Simulation summary

Task: estimate the r2SCAN meta-GGA result for InAlP2 in P-4m2.
Answer: V/N 23.0 Å³ per atom

Q: What does r2SCAN meta-GGA give for Sn2GeMo3O12 in Pnma?
A: The calculated VBM–CBM gap is 2.64 eV.

Task: estimate the r2SCAN meta-GGA result for Sc4In2O in I4/mmm.
Answer: formation enthalpy -1.26 eV atom⁻¹

Q: What does an optimally tuned hybrid with spin-orbit coupling give for Na2W2O7 in Cmce?
A: The calculated VBM–CBM gap is 6.51 eV.

Q: What does r2SCAN meta-GGA give for the (3-10) CsBaSr2Mg7Al9N16 surface in P1 (remark: may be polar)?
A: The surface energy per unit area is 1.27 J/m^2.

Task: estimate the HSE06 hybrid DFT result for Bi2SeS2 in P321.
Answer: calculated VBM–CBM gap 1.18 eV

Q: What does HSE06+D3 give for LiHgCdInS4 in P-1?
A: The total magnetic moment per atom is 0.00 μB/atom.

Task: estimate the r2SCAN+D4 result for ThHf2S6 in P-31m.
Answer: total magnetic moment per atom 0.00 μB/atom

Task: estimate the r2SCAN+rVV10 result for CsTh2As3 in P63/mmc.
Answer: formation enthalpy -1.32 eV atom⁻¹

Task: estimate the r2SCAN+rVV10 result for CsZn4Ga5Te3Se3S6 in P1.
Answer: volumetric mass density 4.76 g cm⁻³, decomposition energy (negative if stable) 13 meV/atom and cohesive energy 3.41 eV atom⁻¹

Task: estimate the HSE06 hybrid DFT result for TlLa2SbO6 in P21/c.
Answer: calculated lowest direct bandgap 4.21 eV and calculated SOC-corrected band gap 3.71 eV

Q: What does DFT (PBEsol) give for BiNiPd2Te3 in P3m1?
A: The V/N is 21.8 Å³ per atom.

Task: estimate the r2SCAN meta-GGA result for ZnNb4S8 in F-43m.
Answer: elastic shear modulus 45 GPa and Young's modulus (Y) 115 GPa

Task: estimate the r2SCAN+rVV10 result for AgBSe2 in I-42d.
Answer: calculated VBM–CBM gap 2.06 eV

Task: estimate the HSE06 hybrid DFT result for HfSnN2 in R-3m.
Answer: calculated VBM–CBM gap 0.11 eV

Q: What does r2SCAN+rVV10 give for Pb2O3 in R3c?
A: The total magnetic moment per atom is 0.00 μB/atom.

Q: What does r2SCAN meta-GGA give for Ta6Au5C4 in R-3m?
A: The formation enthalpy is -0.44 eV atom⁻¹.

Task: estimate the r2SCAN meta-GGA result for Mn4Rh3Te4 in I-42m.
Answer: V/N 20.4 Å³ per atom

Task: estimate the an optimally tuned hybrid (PBE-based) result for Ca3Al2As2Se2 in R-3m.
Answer: tuned short-range Fock exchange fraction α 27.8 % and spread Ω of the Wannier function used in the optimal tuning 3.31 Å²

Task: estimate the r2SCAN meta-GGA result for Cs3Ti8O8N4 in P-3m1.
Answer: calculated VBM–CBM gap 0.00 eV

Task: estimate the r2SCAN meta-GGA result for the (013) SmCoGe2 surface in Immm (no spin).
Answer: surface energy per unit area 1.37 J/m^2

Task: estimate the r2SCAN meta-GGA result for HoIr2P2 in P-3m1.
Answer: formation enthalpy -1.08 eV atom⁻¹

Task: estimate the r2SCAN meta-GGA result for the (001) Sr4ON surface in P2/m.
Answer: r²SCAN adsorption energy E_ads of molecularly adsorbed NH3 -0.80 eV

Q: What does a learned potential, on slabs that it relaxed and DFT didn't give for NaSr2(SO4)2(OH) in P31?
A: The mean surface energy γ of the equilibrium morphology (slabs relaxed by ML force field, not by DFT) is 0.48 J/m^2, the relative area of the predominant {hkl} family on the equilibrium crystal shape (ECS), from MLIP-optimized slabs without DFT reoptimization is 38 %, the flatness of the Wulff polyhedron based on surface slabs relaxed only with a machine-learned force field is 1, the equilibrium morphology elongation (slabs optimised with an ML potential, not with DFT) is 1.89 and the Wulff shape sphericity (MLIP-relaxed slabs, no DFT relaxation) is 0.88.